DFT results

[r2SCAN+rVV10] clean AlAs(110), reaction N (adatom) + As (top layer) → N (top layer) + As (adatom) (incorporation of an adatom), 1.36 nm² cell (remark: includes a rearrangement of the surface): Bader charge of the N atom (in the top layer) = -2.42 e
[r2SCAN] tungstia (WO3) (P21/c), nitrogen at the oxygen position, 4e Wyckoff site, 2 W neighbours, mean distance 1.97 Å: Bader charge of the N atom (defect charge +5) = 0.61 e, Bader charge of the N atom (defect charge -1) = -1.13 e